amorphous indium gallium zinc oxide with an atomic ratio of In:Ga:Zn = 5:1:6, In atom (bonded to 5 O; 3.96 Å from the defect) at interstitial H (charge +1; as a hydroxyl; nearest metals In at 2.5 Å, In at 2.7 Å, In at 2.7 Å, Zn at 2.8 Å and Zn at 3.0 Å)
functional: LAK on r2SCAN geometries
remark: such values missed their lab check, which had only other elements; a learned potential made the glass
C_Q (e²qQ/h) of ¹¹⁵In: 154 MHz

amorphous InGaZnO4 (cooled at 270 K/ps), In atom (bonded to 5 O at 2.05 to 2.22 Å), defect-free, quenched sample 8
functional: r2SCAN with semicore states
remark: such values missed their lab check, which had only other elements; a learned potential made the glass
C_Q (e²qQ/h) of ¹¹⁵In: 297 MHz

amorphous indium gallium zinc oxide with an atomic ratio of In:Ga:Zn = 10:1:1, In atom (bonded to 5 O; 2.57 Å from the defect) at interstitial H (charge -1; as a hydroxyl; nearest metals In at 2.4 Å, In at 2.5 Å, In at 2.6 Å, In at 2.7 Å and In at 2.9 Å)
functional: LAK on r2SCAN geometries
remark: such values missed their lab check, which had only other elements; a learned potential made the glass; the structure isn't a minimum in HSE06; it may ionize in a larger cell; metals trap two of the electrons, and in HSE06 such forms are almost never as stable as charge +1; includes a lasting rearrangement of the glass
C_Q (e²qQ/h) of ¹¹⁵In: 229 MHz

amorphous indium gallium zinc oxide with an atomic ratio of In:Ga:Zn = 3:1:2, In atom (bonded to 5 O and 1 H; to 6 O without the defect; 2.06 Å from the defect) at an O vacancy holding one H (charge +1; as H on metal; the missing O was bonded to 2 In, 1 Ga and 1 Zn; nearest metals Zn at 2.0 Å, In at 2.1 Å, Ga at 2.3 Å, In at 2.5 Å and Zn at 3.2 Å)
functional: r2SCAN
remark: such values missed their lab check, which had only other elements; a learned potential made the glass
C_Q (e²qQ/h) of ¹¹⁵In: 293 MHz
electric field gradient asymmetry parameter: 0.21